First-principles data

Calculations on a surface Ir atom (bonded to 9 Ir, and to B of the adsorbate; 0.1 Å above the adsorbate-free surface's top heavy atom) beside reacted BCl3 (split into BCl2 (on Ir) and Cl (on Ir)) on bare Ir(111) surface (coverage 0.98 per nm²) with RPBE ΔSCF on r2SCAN+rVV10 geometries (remark: its lab check passed, but had no case like this; other products may be lower) yield an Ir 4f7/2 binding energy (referenced to the Fermi level, calibrated to one measured line) of 60.57 eV and an iridium 4f7/2 core-electron binding energy shift (ΔCEBE) from the same level in the substrate of -0.24 eV.